Relaxed structures from a DFT study of C on Si's site near the interface of SiO2 on Si(001) (model 3)

They can include metastable forms and reference structures, such as a clean host or a free molecule. Learned potentials proposed many of the starting structures, and made any amorphous part.

A periodic cell (CH6O69Si132, charge -2, net moment 2 μB), relaxed in r2SCAN:
208
Lattice="10.8886 0 0 0 10.8886 0 0.5359 0.1607 30.0152" pbc="T T T"
Si 3.913 9.565 0.003
O 8.288 2.849 0.145
Si 6.964 1.904 0.479
Si 1.687 7.249 0.459
Si 1.276 1.327 0.593
Si 4.363 4.15 0.66
O 5.173 8.86 0.715
Si 9.129 9.11 0.691
Si 9.471 3.793 0.784
Si 7.618 7.262 0.796
Si 2.948 0.132 1.699
Si 8.102 0.078 1.765
Si 2.821 5.551 1.773
Si 0.125 8.292 1.9
Si 8.464 5.489 2.025
Si 5.822 8.095 2.007
Si 0.074 2.633 2.097
Si 5.68 2.937 2.132
Si 4.26 1.422 3.239
Si 1.505 4.152 3.236
Si 4.247 6.811 3.232
Si 1.562 9.664 3.179
Si 9.537 1.274 3.316
Si 7.04 4.248 3.448
Si 9.814 6.857 3.365
Si 6.931 9.648 3.357
Si 2.87 2.776 4.605
Si 2.884 8.236 4.565
Si 0.14 10.903 4.635
Si 5.557 0.081 4.699
Si 8.33 2.749 4.712
Si 0.216 5.466 4.715
Si 5.583 5.543 4.723
Si 8.353 8.238 4.651
Si 1.478 1.424 5.989
Si 4.227 4.122 6.028
Si 1.57 6.87 6.018
Si 4.2 9.569 6.018
Si 6.935 1.424 6.067
Si 9.707 4.103 6.058
Si 6.962 6.908 6.053
Si 9.705 9.554 6.051
Si 2.826 0.042 7.361
Si 8.318 0.041 7.397
Si 0.155 2.749 7.425
Si 5.577 2.778 7.411
Si 2.891 5.494 7.404
Si 8.313 5.479 7.378
Si 0.164 8.181 7.391
Si 5.575 8.242 7.411
Si 4.196 1.404 8.731
Si 9.661 1.394 8.795
Si 1.521 4.118 8.767
Si 6.955 4.128 8.772
Si 9.684 6.818 8.75
Si 4.24 6.853 8.794
Si 1.492 9.559 8.761
Si 6.935 9.593 8.779
Si 5.541 0.074 10.108
Si 2.876 2.754 10.122
Si 11.03 5.449 10.115
Si 5.604 5.477 10.139
Si 2.845 8.211 10.136
Si 8.296 8.174 10.074
Si 11.016 10.894 10.133
Si 8.287 2.756 10.153
Si 1.517 1.374 11.472
Si 6.865 1.422 11.52
Si 4.246 4.103 11.501
Si 9.676 4.109 11.509
Si 1.499 6.794 11.491
Si 6.968 6.837 11.498
Si 9.622 9.512 11.46
Si 4.19 9.611 11.488
Si 11.05 2.717 12.811
Si 10.946 8.106 12.798
Si 5.572 8.236 12.773
Si 8.205 10.85 12.769
Si 2.903 5.455 12.851
Si 8.313 5.465 12.878
Si 2.84 10.94 12.905
Si 5.538 2.785 12.959
Si 9.596 1.315 14.033
Si 1.415 9.457 14.1
Si 1.557 4.049 14.189
Si 4.272 6.901 14.169
Si 6.87 9.531 14.23
Si 6.956 4.166 14.305
Si 9.641 6.802 14.302
Si 4.171 1.418 14.368
Si 10.843 10.738 15.368
Si 8.354 2.669 15.482
Si 11.082 5.38 15.536
Si 2.794 8.177 15.477
Si 5.737 5.746 15.623
Si 8.209 8.171 15.633
Si 5.555 10.898 15.657
Si 2.992 2.959 15.761
O 0.983 0.837 16.185
Si 10.064 3.656 16.743
Si 4.186 4.619 16.841
Si 1.762 6.555 16.836
Si 7.242 1.156 16.898
Si 3.98 9.609 16.875
Si 9.352 9.736 16.879
Si 0.74 2.005 17.279
O 2.262 2.601 17.255
Si 6.864 7.104 17.272
O 2.991 5.617 17.396
O 8.317 10.907 17.424
H 3.069 10.545 17.595
O 4.986 4.021 18.137
H 9.623 4.075 18.086
O 1.023 7.188 18.148
O 6.737 2.012 18.205
O 9.952 8.986 18.224
Si 5.311 8.488 18.403
O 11.081 1.271 18.627
Si 6.266 3.4 18.892
Si 10.584 7.659 18.924
O 7.505 4.454 18.989
O 9.514 6.43 18.969
Si 7.939 6.023 19.186
O 5.917 9.766 19.273
O 4.703 7.468 19.563
Si 10.854 1.196 20.224
O 5.771 3.082 20.383
O 11.052 8.073 20.419
O 9.289 1.132 20.703
O 4.641 0.733 20.826
O 0.64 2.526 20.8
O 7.716 6.329 20.793
Si 5.602 10.326 20.764
O 0.651 10.705 20.756
O 3.225 2.878 21.158
Si 4.517 7.586 21.178
Si 4.709 2.286 21.294
Si 10.907 9.352 21.393
O 6.998 10.784 21.406
O 1.53 4.886 21.465
O 3.002 7.172 21.562
O 4.868 9.125 21.581
O 9.318 9.583 21.629
Si 1.746 3.276 21.693
Si 8.544 11 21.742
O 5.486 6.597 22.009
Si 7.007 6.098 22.249
Si 2.27 5.988 22.394
O 7.041 4.528 22.7
O 5.295 2.462 22.795
O 0.744 9.081 22.802
O 1.456 2.781 23.198
O 3.397 5.105 23.153
O 8.622 0.626 23.259
O 1.248 6.62 23.474
O 7.64 6.993 23.457
Si 6.272 3.44 23.652
H 1.926 3.145 23.961
Si 0.605 8.01 24.009
O 9.944 7.795 24.36
O 7.269 2.488 24.498
Si 8.091 1.099 24.708
O 5.374 4.305 24.683
Si 3.902 4.963 24.676
Si 8.505 7.245 24.823
O 3.941 6.451 25.275
O 1.36 8.555 25.308
O 2.819 3.998 25.38
O 7.148 10.826 25.392
O 8.693 5.796 25.538
O 9.439 1.401 25.55
O 5.376 8.637 25.691
O 7.874 8.351 25.861
H 2.975 10.412 25.863
Si 6.696 9.463 26.191
O 0.96 2.513 26.38
Si 4.519 7.44 26.412
Si 2.212 9.315 26.46
Si 10.288 2.172 26.701
Si 2.293 3.38 26.805
O 9.498 3.575 26.938
Si 9.066 5.143 26.983
O 3.24 8.194 27.08
O 5.408 6.492 27.394
O 3.462 2.564 27.483
O 10.346 5.984 27.547
O 5.652 3.736 27.562
O 1.195 9.942 27.557
O 1.803 4.671 27.67
O 6.34 9.851 27.769
O 4.849 0.748 27.946
O 10.338 1.105 27.93
O 7.744 5.314 27.891
Si 6.138 5.184 28.093
Si 4.972 2.42 28.38
Si 0.695 5.501 28.494
C 5.273 10.476 28.459
Si 11.066 10.689 28.575
O 9.974 9.611 29.101
O 6.553 1.984 29.191
O 1.423 6.764 29.187
H 7.694 7.193 29.426
H 2.16 2.37 29.49
O 10.925 4.524 29.584
O 5.795 5.285 29.682
O 4.313 3.08 29.77
O 0.941 0.259 29.922
O 3.281 8.541 29.901

A periodic cell (CH6O69Si132), relaxed in r2SCAN:
208
Lattice="10.8886 0 0 0 10.8886 0 0.5359 0.1607 30.0152" pbc="T T T"
O 2.773 8.279 0.081
Si 6.667 2.167 0.246
Si 3.975 9.305 0.54
Si 1.255 1.317 0.603
Si 1.611 7.208 0.562
O 7.189 0.689 0.674
Si 9.265 3.889 0.684
Si 7.398 7.427 0.706
Si 9.085 9.098 0.657
Si 4.337 4.52 0.752
Si 2.874 0.127 1.816
Si 8.121 10.851 1.849
Si 8.285 5.606 1.946
Si 2.727 5.66 1.942
Si 5.553 8.235 1.915
Si 10.919 8.29 1.908
Si 10.819 2.682 1.981
Si 5.529 3.035 2.07
Si 1.385 4.139 3.219
Si 1.449 9.666 3.224
Si 9.476 1.331 3.295
Si 4.188 1.479 3.251
Si 4.181 6.906 3.321
Si 9.694 6.857 3.337
Si 6.803 9.621 3.347
Si 6.959 4.285 3.391
Si 10.932 0.05 4.638
Si 2.772 2.801 4.605
Si 8.247 8.232 4.637
Si 2.798 8.292 4.626
Si 5.494 0.122 4.689
Si 8.25 2.797 4.678
Si 0.121 5.489 4.69
Si 5.515 5.555 4.72
Si 1.405 1.439 5.99
Si 6.881 1.457 6.046
Si 4.144 4.148 6.013
Si 9.63 4.132 6.042
Si 1.481 6.883 6.011
Si 4.134 9.63 6.032
Si 9.604 9.574 6.023
Si 6.891 6.908 6.055
Si 2.761 0.084 7.378
Si 8.252 0.07 7.387
Si 5.51 2.802 7.391
Si 10.975 2.777 7.411
Si 2.819 5.521 7.396
Si 8.252 5.5 7.381
Si 10.973 8.211 7.372
Si 5.512 8.269 7.399
Si 4.145 1.436 8.732
Si 9.627 6.843 8.741
Si 1.428 9.579 8.746
Si 9.609 1.413 8.781
Si 1.463 4.138 8.755
Si 6.894 4.144 8.759
Si 4.181 6.876 8.775
Si 6.88 9.614 8.764
Si 5.499 0.096 10.107
Si 2.827 2.785 10.127
Si 8.239 2.777 10.145
Si 5.552 5.503 10.131
Si 10.983 5.477 10.11
Si 2.795 8.235 10.127
Si 8.248 8.203 10.075
Si 10.971 10.922 10.132
Si 1.478 1.394 11.471
Si 6.836 1.437 11.512
Si 4.206 4.131 11.501
Si 9.636 4.128 11.499
Si 1.46 6.818 11.479
Si 6.927 6.854 11.488
Si 9.585 9.536 11.458
Si 4.154 9.626 11.48
Si 11.016 2.74 12.819
Si 10.921 8.129 12.803
Si 5.545 8.256 12.775
Si 8.178 10.879 12.783
Si 2.811 0.072 12.908
Si 2.868 5.49 12.855
Si 8.283 5.487 12.881
Si 5.519 2.805 12.957
Si 9.574 1.338 14.051
Si 1.399 9.474 14.104
Si 1.529 4.076 14.186
Si 4.256 6.917 14.17
Si 6.851 9.548 14.229
Si 6.938 4.181 14.309
Si 9.626 6.816 14.299
Si 4.163 1.427 14.359
Si 10.845 10.765 15.387
Si 8.339 2.694 15.51
Si 11.065 5.4 15.55
Si 2.795 8.203 15.482
Si 5.73 5.766 15.624
Si 8.212 8.201 15.623
Si 3.002 2.989 15.733
Si 5.541 10.912 15.662
O 1.004 0.857 16.18
Si 10.073 3.661 16.759
Si 4.188 4.633 16.843
Si 1.769 6.574 16.823
Si 7.227 1.163 16.907
Si 3.979 9.626 16.897
Si 9.354 9.756 16.89
O 2.292 2.634 17.228
Si 6.876 7.122 17.24
Si 0.779 2.03 17.273
O 2.986 5.627 17.384
O 8.314 10.924 17.422
H 3.067 10.558 17.618
O 4.968 4.014 18.135
H 9.665 4.056 18.117
O 1.048 7.236 18.12
O 6.701 1.994 18.212
O 9.951 9.002 18.226
Si 5.344 8.503 18.398
O 11.18 1.324 18.645
Si 6.261 3.402 18.879
O 7.512 4.445 18.89
O 9.546 6.421 18.874
Si 10.598 7.665 18.898
Si 7.975 6.004 19.098
O 5.981 9.764 19.263
O 4.747 7.469 19.543
Si 10.945 1.19 20.234
O 5.81 3.115 20.39
O 11.072 8.042 20.396
O 9.364 1.107 20.64
O 7.776 6.288 20.702
O 0.731 10.678 20.715
O 4.742 0.727 20.834
Si 5.69 10.312 20.766
O 0.714 2.489 20.903
O 3.307 2.841 21.231
Si 4.597 7.572 21.162
Si 4.801 2.272 21.321
Si 10.99 9.33 21.366
O 7.091 10.754 21.411
O 1.658 4.848 21.592
O 3.096 7.138 21.57
O 4.955 9.106 21.576
O 9.412 9.576 21.646
Si 8.641 10.994 21.705
Si 1.837 3.233 21.78
O 5.578 6.572 21.962
Si 7.092 6.049 22.159
Si 2.423 5.971 22.468
O 7.129 4.493 22.641
O 0.878 9.049 22.745
O 5.417 2.43 22.815
O 8.777 0.689 23.193
O 1.581 2.747 23.299
O 3.574 5.165 23.274
O 7.782 6.934 23.332
Si 6.398 3.429 23.638
O 1.447 6.629 23.568
H 2.083 3.14 24.021
Si 0.741 8.02 23.981
O 10.086 7.72 24.263
O 7.426 2.512 24.49
Si 8.284 1.146 24.647
O 5.541 4.284 24.713
Si 8.65 7.161 24.679
Si 4.111 5.018 24.783
O 1.414 8.652 25.287
O 7.387 10.848 25.345
O 9.634 1.446 25.486
O 3.002 4.073 25.505
O 8.79 5.739 25.46
O 4.25 6.479 25.45
O 8.008 8.277 25.676
O 5.508 8.854 25.742
H 2.959 10.565 25.878
Si 6.98 9.46 26.076
O 1.1 2.504 26.422
Si 2.238 9.421 26.443
Si 4.664 7.659 26.474
Si 10.397 2.2 26.693
Si 2.397 3.391 26.844
O 9.584 3.591 26.937
Si 9.161 5.165 26.932
O 3.314 8.343 27.052
O 10.481 5.989 27.445
O 3.637 2.51 27.493
O 5.464 4.356 27.545
O 5.63 6.989 27.607
O 1.198 9.97 27.56
O 6.998 9.789 27.698
O 1.893 4.591 27.806
O 10.379 1.151 27.936
O 7.844 5.416 27.861
Si 6.267 5.613 28.201
Si 4.868 3.103 28.398
Si 0.733 5.489 28.498
Si 11.065 10.706 28.572
O 6.165 2.234 28.946
C 6.58 9.571 28.933
O 9.952 9.647 29.088
O 5.285 9.86 29.058
O 1.46 6.731 29.228
H 7.795 7.219 29.306
H 2.274 2.309 29.509
O 10.815 4.57 29.538
O 4.112 3.682 29.709
O 5.943 5.539 29.808
O 0.941 0.249 29.928
O 8.555 3.222 29.973

A periodic cell (CH6O69Si132, charge -1, net moment 1 μB), relaxed in r2SCAN:
208
Lattice="10.8886 0 0 0 10.8886 0 0.5359 0.1607 30.0152" pbc="T T T"
O 8.075 2.937 0.05
O 2.799 8.302 0.089
Si 6.77 1.988 0.449
Si 1.265 1.312 0.632
Si 1.619 7.24 0.581
Si 9.295 3.859 0.717
Si 9.023 9.194 0.699
Si 3.989 9.297 0.657
Si 4.383 4.501 0.784
Si 7.373 7.457 0.798
Si 7.973 0.165 1.734
Si 2.876 0.144 1.87
Si 8.294 5.608 1.947
Si 2.745 5.665 1.947
Si 10.897 8.345 1.915
Si 10.835 2.678 2.025
Si 5.558 3.027 2.142
Si 5.522 8.227 2.053
Si 1.395 4.158 3.241
Si 9.434 1.342 3.297
Si 4.176 1.502 3.313
Si 9.691 6.89 3.34
Si 1.442 9.679 3.261
Si 6.797 9.725 3.324
Si 6.973 4.309 3.439
Si 4.154 6.879 3.4
Si 10.903 0.065 4.645
Si 2.761 2.828 4.641
Si 8.238 8.292 4.606
Si 5.489 0.149 4.729
Si 8.259 2.813 4.704
Si 0.115 5.509 4.694
Si 2.782 8.301 4.66
Si 5.514 5.556 4.769
Si 1.386 1.454 6
Si 1.469 6.892 6.038
Si 9.594 9.583 6.038
Si 6.881 1.481 6.076
Si 9.638 4.148 6.06
Si 4.142 4.152 6.055
Si 6.895 6.953 6.052
Si 4.13 9.638 6.055
Si 2.749 0.095 7.379
Si 8.248 0.08 7.396
Si 5.506 2.811 7.418
Si 10.973 2.79 7.426
Si 2.814 5.531 7.413
Si 8.251 5.526 7.372
Si 10.959 8.22 7.382
Si 5.51 8.282 7.41
Si 4.136 1.438 8.743
Si 9.604 1.422 8.791
Si 1.464 4.143 8.77
Si 6.896 4.165 8.761
Si 9.621 6.85 8.753
Si 4.179 6.886 8.787
Si 1.423 9.585 8.75
Si 6.878 9.624 8.777
Si 5.489 0.1 10.108
Si 2.825 2.788 10.131
Si 8.235 2.79 10.139
Si 5.551 5.51 10.132
Si 10.978 5.48 10.11
Si 2.791 8.243 10.124
Si 8.244 8.208 10.076
Si 10.966 10.925 10.131
Si 1.476 1.393 11.471
Si 6.832 1.443 11.507
Si 4.209 4.13 11.502
Si 9.635 4.128 11.499
Si 1.462 6.818 11.477
Si 6.927 6.857 11.491
Si 9.584 9.535 11.46
Si 4.149 9.628 11.481
Si 11.013 2.736 12.812
Si 2.868 5.487 12.847
Si 10.921 8.124 12.797
Si 5.542 8.256 12.769
Si 8.174 10.879 12.772
Si 2.808 0.07 12.903
Si 8.282 5.484 12.874
Si 5.517 2.802 12.953
Si 9.573 1.33 14.045
Si 1.401 9.466 14.1
Si 1.531 4.068 14.176
Si 4.257 6.914 14.164
Si 6.851 9.545 14.223
Si 6.943 4.172 14.303
Si 9.628 6.808 14.295
Si 4.163 1.421 14.354
Si 10.842 10.752 15.377
Si 8.341 2.683 15.506
Si 11.066 5.386 15.544
Si 2.797 8.197 15.479
Si 5.731 5.755 15.611
Si 8.215 8.193 15.616
Si 3.002 2.982 15.722
Si 5.542 10.903 15.66
O 1.006 0.844 16.169
Si 10.077 3.644 16.759
Si 4.188 4.625 16.83
Si 1.77 6.563 16.812
Si 7.229 1.152 16.903
Si 3.99 9.608 16.903
Si 9.356 9.745 16.888
O 2.297 2.621 17.221
Si 6.884 7.099 17.231
Si 0.787 2.011 17.268
O 2.989 5.619 17.381
O 8.316 10.913 17.424
H 3.084 10.534 17.64
O 4.968 4.004 18.126
H 9.667 4.038 18.119
O 1.048 7.223 18.114
O 6.7 1.977 18.216
O 9.949 8.987 18.232
Si 5.359 8.469 18.396
O 11.219 1.283 18.644
Si 6.25 3.383 18.877
O 7.504 4.424 18.913
O 9.547 6.402 18.877
Si 10.599 7.647 18.893
Si 7.976 5.984 19.098
O 6.012 9.712 19.281
O 4.763 7.428 19.544
Si 10.957 1.13 20.224
O 5.776 3.093 20.384
O 11.078 8.006 20.397
O 9.369 1.022 20.597
O 7.791 6.266 20.711
O 0.752 10.629 20.731
O 4.78 0.675 20.844
Si 5.716 10.254 20.783
O 0.696 2.429 20.922
Si 4.613 7.518 21.162
Si 4.807 2.22 21.329
O 3.294 2.739 21.271
Si 11.019 9.278 21.387
O 7.114 10.676 21.451
O 1.665 4.778 21.58
O 3.119 7.058 21.569
O 4.962 9.052 21.585
O 9.446 9.53 21.698
Si 8.668 10.945 21.707
Si 1.825 3.163 21.799
O 5.592 6.521 21.972
Si 7.11 6.007 22.164
Si 2.446 5.887 22.46
O 7.15 4.447 22.634
O 5.444 2.384 22.814
O 0.923 8.977 22.756
O 8.838 0.711 23.163
O 1.544 2.702 23.321
O 3.578 5.04 23.255
O 7.789 6.877 23.355
Si 6.424 3.385 23.638
O 1.49 6.551 23.571
H 2.062 3.063 24.048
Si 0.778 7.938 23.988
O 10.12 7.619 24.229
O 7.457 2.478 24.49
Si 8.325 1.117 24.626
O 5.564 4.234 24.715
Si 8.684 7.101 24.687
Si 4.112 4.925 24.77
O 7.412 10.788 25.249
O 1.422 8.546 25.319
O 4.202 6.402 25.396
O 9.659 1.414 25.494
O 3.038 3.981 25.536
O 8.805 5.694 25.495
O 5.562 8.698 25.602
O 8.088 8.257 25.668
H 2.917 10.505 25.815
Si 6.986 9.399 25.973
Si 4.697 7.558 26.406
Si 2.266 9.357 26.442
O 1.14 2.466 26.48
Si 10.43 2.159 26.712
Si 2.457 3.335 26.91
O 9.613 3.549 26.959
Si 9.21 5.132 26.966
O 3.391 8.302 27.018
O 10.553 5.946 27.43
O 5.646 6.836 27.522
O 3.697 2.475 27.567
O 5.651 4.167 27.628
O 6.88 9.685 27.619
O 1.232 9.888 27.581
O 4.926 10.818 27.585
O 10.402 1.086 27.93
O 1.95 4.556 27.851
O 7.929 5.423 27.933
Si 6.328 5.526 28.221
C 5.737 10.15 28.171
Si 4.97 2.962 28.497
Si 0.777 5.458 28.523
Si 11.105 10.655 28.584
O 6.229 2.062 29.135
O 9.965 9.63 29.115
O 1.486 6.711 29.254
H 7.604 7.444 29.376
O 5.651 9.764 29.437
O 10.81 4.546 29.535
H 2.277 2.333 29.556
O 4.195 3.615 29.763
O 5.963 5.532 29.819
O 0.99 0.234 29.921

A periodic cell (CH6O69Si132, charge -1, net moment 1 μB), relaxed in r2SCAN:
208
Lattice="10.8886 0 0 0 10.8886 0 0.5359 0.1607 30.0152" pbc="T T T"
O 8.218 2.911 0.146
O 2.799 8.295 0.083
Si 1.263 1.303 0.642
Si 6.929 1.956 0.553
Si 1.648 7.185 0.551
Si 3.932 9.363 0.612
Si 4.386 4.24 0.662
Si 7.42 7.413 0.747
Si 9.068 9.15 0.697
Si 9.392 3.874 0.79
Si 8.063 0.124 1.773
Si 2.793 5.536 1.829
Si 2.851 0.135 1.913
Si 0.046 8.29 1.911
Si 5.559 8.26 1.914
Si 8.316 5.598 1.974
Si 10.891 2.662 2.081
Si 5.613 2.976 2.171
Si 9.478 1.322 3.331
Si 4.201 1.478 3.328
Si 1.446 4.145 3.252
Si 4.177 6.858 3.258
Si 1.436 9.65 3.276
Si 6.816 9.693 3.3
Si 9.707 6.878 3.357
Si 6.981 4.306 3.455
Si 2.809 8.246 4.605
Si 8.247 8.278 4.609
Si 10.927 0.045 4.676
Si 5.508 0.108 4.722
Si 2.797 2.814 4.654
Si 8.271 2.798 4.709
Si 0.138 5.486 4.692
Si 5.518 5.585 4.73
Si 1.415 1.438 6.01
Si 4.167 4.163 6.042
Si 1.493 6.873 6.025
Si 6.904 6.942 6.05
Si 4.144 9.591 6.03
Si 9.598 9.571 6.049
Si 6.892 1.457 6.07
Si 9.657 4.127 6.061
Si 2.773 0.062 7.368
Si 8.256 0.068 7.405
Si 5.523 2.806 7.405
Si 10.989 2.771 7.43
Si 2.828 5.517 7.413
Si 8.262 5.507 7.365
Si 10.977 8.202 7.374
Si 5.521 8.265 7.413
Si 4.151 1.424 8.728
Si 9.634 6.835 8.745
Si 1.436 9.57 8.747
Si 9.616 1.41 8.796
Si 1.476 4.129 8.771
Si 6.911 4.149 8.76
Si 4.19 6.872 8.79
Si 6.884 9.612 8.78
Si 5.498 0.093 10.108
Si 2.836 2.768 10.125
Si 8.246 2.778 10.144
Si 5.561 5.492 10.132
Si 10.987 5.466 10.11
Si 2.8 8.23 10.127
Si 8.254 8.193 10.072
Si 10.978 10.909 10.132
Si 1.484 1.381 11.472
Si 6.838 1.434 11.51
Si 4.216 4.114 11.5
Si 9.643 4.119 11.503
Si 1.467 6.806 11.478
Si 6.935 6.846 11.491
Si 9.591 9.522 11.459
Si 4.155 9.621 11.482
Si 11.02 2.726 12.814
Si 2.875 5.472 12.847
Si 10.925 8.113 12.798
Si 5.547 8.248 12.769
Si 8.179 10.866 12.771
Si 8.287 5.475 12.878
Si 2.813 10.948 12.908
Si 5.522 2.791 12.957
Si 9.574 1.321 14.043
Si 1.401 9.456 14.1
Si 1.536 4.059 14.182
Si 4.259 6.906 14.164
Si 6.854 9.537 14.228
Si 6.944 4.166 14.306
Si 9.63 6.802 14.3
Si 4.165 1.413 14.362
Si 10.842 10.746 15.374
Si 8.341 2.674 15.504
Si 11.068 5.38 15.548
Si 2.793 8.184 15.48
Si 5.733 5.752 15.616
Si 8.217 8.188 15.624
Si 3.002 2.973 15.733
Si 5.543 10.895 15.668
O 1.008 0.849 16.151
Si 10.073 3.64 16.759
Si 4.188 4.623 16.835
Si 1.766 6.557 16.825
Si 7.231 1.149 16.91
Si 3.983 9.597 16.901
Si 9.359 9.743 16.894
O 2.292 2.612 17.231
Si 6.882 7.1 17.243
Si 0.78 2.003 17.262
O 2.989 5.615 17.39
O 8.316 10.909 17.432
H 3.075 10.524 17.635
O 4.975 4.007 18.13
H 9.657 4.037 18.117
O 1.044 7.212 18.131
O 6.711 1.985 18.222
O 9.95 8.986 18.239
Si 5.346 8.465 18.404
O 11.191 1.251 18.62
Si 6.255 3.389 18.885
O 7.505 4.433 18.941
O 9.541 6.407 18.91
Si 10.597 7.648 18.909
Si 7.967 5.995 19.125
O 5.973 9.729 19.279
O 4.771 7.426 19.566
Si 10.931 1.136 20.204
O 5.771 3.097 20.388
O 11.071 8.022 20.414
O 9.346 1.036 20.591
O 7.768 6.291 20.736
O 0.729 10.647 20.74
Si 5.679 10.274 20.778
O 4.745 0.696 20.852
O 0.674 2.453 20.863
O 3.266 2.775 21.241
Si 4.597 7.534 21.18
Si 4.776 2.246 21.324
Si 10.995 9.299 21.397
O 7.084 10.69 21.435
O 1.613 4.807 21.52
O 3.095 7.08 21.568
O 4.928 9.076 21.589
O 9.419 9.549 21.699
Si 8.635 10.962 21.696
Si 1.788 3.194 21.752
O 5.578 6.56 22.021
Si 7.099 6.043 22.198
Si 2.386 5.904 22.423
O 7.136 4.479 22.663
O 5.398 2.423 22.815
O 0.885 9.01 22.777
O 8.774 0.732 23.155
O 3.502 5.026 23.206
O 1.485 2.729 23.268
O 7.797 6.918 23.384
O 1.407 6.559 23.525
Si 6.38 3.416 23.645
H 1.993 3.075 24.01
Si 0.763 7.961 24.001
O 10.106 7.706 24.334
O 7.39 2.485 24.504
Si 8.253 1.118 24.62
O 5.508 4.29 24.694
Si 4.028 4.923 24.724
Si 8.669 7.134 24.736
O 7.326 10.77 25.216
O 4.052 6.419 25.321
O 1.5 8.539 25.303
O 9.582 1.372 25.503
O 2.982 3.962 25.492
O 8.807 5.708 25.5
O 5.51 8.628 25.586
O 8.03 8.266 25.745
Si 6.895 9.395 25.949
H 3.002 10.475 25.916
O 1.093 2.451 26.418
Si 4.656 7.462 26.387
Si 2.296 9.319 26.476
Si 10.402 2.125 26.687
Si 2.421 3.3 26.877
O 9.599 3.518 26.935
Si 9.193 5.094 26.959
O 3.42 8.271 27.077
O 5.587 6.585 27.395
O 5.43 0.808 27.545
O 3.6 2.404 27.51
O 5.727 3.841 27.546
O 10.514 5.916 27.461
O 6.583 9.774 27.582
O 1.247 9.858 27.591
O 1.926 4.537 27.813
O 10.407 1.054 27.907
O 7.887 5.316 27.893
Si 6.275 5.266 28.112
C 5.695 10.608 28.098
Si 5.076 2.556 28.378
Si 0.784 5.449 28.515
Si 11.112 10.64 28.583
O 9.973 9.611 29.106
O 1.505 6.728 29.193
O 5.123 10.235 29.191
O 6.49 2.018 29.256
H 7.662 7.33 29.331
H 2.257 2.329 29.565
O 10.884 4.563 29.596
O 4.322 3.232 29.701
O 5.889 5.342 29.696
O 0.986 0.226 29.923
